Simulation summary

We ran B3LYP on K3Sb (potassium antimonide) (Fm-3m) (at 2 GPa) and found that its computed Eg^dir is 2.908 eV. Experiment gives K3Sb (hexagonal, P63/mmc) a band gap of 1.1 eV (n-type photocathode). We ran HSE06@PBE on Sn7PbO8 (tin lead oxide) (Cm) and found that its computed bandgap energy is 1.90 eV. We ran GW (G₀W₀@PBE) on beta-Mg3As2 (P-3m1) (-2% biaxial strain in the (10-10) plane) and found that its computed Eg^dir is 1.642 eV. In experiments on unstrained Mg3As2 (cubic, Ia-3), the band gap is 2.6 eV. When the Bi-Ga compound BiGa (Fm-3m) is calculated with PET-OMAD-S (machine-learned potential), the volume per atom is 25.5 Å³ per atom. When LaZnFeO4 (R3m) (on the lattice of LuZnFeO4) is calculated with r²SCAN, the computed bandgap energy is 0.00 eV. We ran r²SCAN on Ba2ZrHfO6 (barium zirconium hafnium oxide) (Fm-3m) and found that its electron effective mass is 0.51 mₑ. When the Fe-Pt-Ni compound FePt2Ni5 (P4/mmm) (-1.5% biaxial strain in the (001) plane) is calculated with GGA-PBEsol, the relative change in the (001) interplanar spacing is 1.742 %. We ran rev-vdW-DF2 on Si3CSn2 (P3m1) (+3% biaxial strain in the (0001) plane) and found that its computed bandgap energy is 0.00 eV. We ran GGA-PBEsol on ordered W0.5Mo0.5Rh3 (P-6m2) and found that its volume per atom is 13.9 Å³ per atom. When Fe3PtNi8 (C2/m) is calculated with EAM (force field) (remark: without LO-TO splitting), the top zone-centre optical mode is 308 1/cm. When GaAlSb2 (R3m) (+2% biaxial strain in the (0001) plane, other dimensions held) is calculated with LDA (remark: without LO-TO splitting), the top zone-centre optical mode is 314 1/cm. When 4H-Ge (+1.2% biaxial strain in the (0001) plane) is calculated with PET-OMat-S (machine-learned potential), the strain energy per atom is 2.876 meV atom⁻¹ and the mean in-plane stress (negative in compression) is 1.562 GPa. We ran r²SCAN on CuInO3 (copper indium oxide) (R3m) (remark: doubtful: it includes the strain energy of another functional's geometry) and found that its formation energy is -1.18 eV per atom. When WHf3Se2Te6 (P3m1) is calculated with rev-vdW-DF2, the electronic density of states near the Fermi level (within about 0.4 eV) is 0.406 states/eV per atom. We ran GGA-PBE on Ti4VCN4 (R3m) (+1.5% biaxial strain in the (0001) plane) and found that its relative change in the (0001) interplanar spacing is -0.973 %. We ran PET-OMAD-S (machine-learned potential) on Sn2CSi5 (Cmm2) (-3% uniaxial strain along [100]) and found that its volume per atom is 20.0 Å³ per atom. We ran PET-OMAD-S (machine-learned potential) on the La-Cu-Al compound La2CuAl (P4/mmm) (remark: doubtful: it relaxed to a cell whose proportions differ from the given one's by over 8%; without LO-TO splitting) and found that its top zone-centre optical mode is 228 1/cm. We ran GGA-PBE on Pb2ZrTiO6 (lead zirconium titanium oxide) (Amm2) (+2.25% biaxial strain in the (001) plane, other dimensions held) (remark: doubtful) and found that its electron effective mass is 0.31 mₑ. When SrZrC2I2 (Cm) (+2.4% biaxial strain in the (001) plane) is calculated with PBE+D3(BJ), the maximum first-shell Zr–neighbour separation r_max is 2.696 Å and the relative change in the (001) interplanar spacing is -1.348 %. When NbWAsP3 (Cm) is calculated with GGA-PBEsol, the volume per atom is 15.5 Å³ per atom. We ran revPBE on IrCu (R-3m) (on the lattice of CoCu) and found that its electronic density of states near the Fermi level (within about 0.2 eV) is 1.024 states/eV per atom and its average Fermi velocity is 3.897 10⁵ m/s. We ran PET-OMAD-S+D3(BJ) (machine-learned potential) on Sc3InN4 (R-3m) (-3% biaxial strain in the (0001) plane) and found that its strain energy per atom is 29.79 meV atom⁻¹ and its mean in-plane stress (negative in compression) is -15.03 GPa. When MnSeO4 (Cmcm) is calculated with r²SCAN (remark: not the ground state), the largest atomic spin magnetic moment is 4.104 μB. When MnSeO4 (Cmcm) is measured, the ordered moment is 4.76 μB (α, NiSO4 type, for Mn, 5 K, neutron diffraction). We ran PET-OMAD-S+D3(BJ) (machine-learned potential) on ordered MoS0.5Se1.5 (Imm2) (-1% biaxial strain in the (010) plane) and found that its strain energy per atom is 2.861 meV atom⁻¹ and its mean in-plane stress (negative in compression) is -2.555 GPa. We ran RPBE on NiTi2 (Fm-3m) and found that its formation energy is 0.10 eV per atom. Experimentally, NiTi2 (Fd-3m) has a formation enthalpy of -83.68 kJ/mol (298 K). We ran SevenNet-0 (machine-learned potential) on Nb2P5 (niobium phosphide) (Pnma) (+1% biaxial strain in the (001) plane, other dimensions held) and found that its strain energy per atom is 2.683 meV atom⁻¹ and its mean in-plane stress (negative in compression) is 2.629 GPa. When ReMoO6 (rhenium molybdenum oxide) (Cmmm) (-1.5% biaxial strain in the (100) plane) is calculated with GGA-PBE (remark: doubtful), the electronic density of states near the Fermi level (within about 0.4 eV) is 0.219 states/eV per atom and the strain energy per atom is 9.912 meV atom⁻¹. When NbMoCN (Pmn21) is calculated with GGA-PBE, the ρ is 8.477 g/cm3 and the mean NN distance is 2.172 Å. We ran SevenNet-0 (machine-learned potential) on ordered Pt3Ge0.5Si0.5 (P4/mmm) (at 1.5 GPa) and found that its volume per atom is 15.2 Å³ per atom. We ran PET-OMat-S (machine-learned potential) on CaPbTi2O5S (Amm2) (at 5 GPa) and found that its volume per atom is 14.4 Å³ per atom. When SnSSe (C2/m) (-2% uniaxial strain along [010]) is calculated with PBEsol0, the computed Eg^dir is 2.360 eV. We ran r²SCAN on TiSi3O8 (P3m1) (+3% biaxial strain in the (10-10) plane) and found that its computed bandgap energy is 4.35 eV.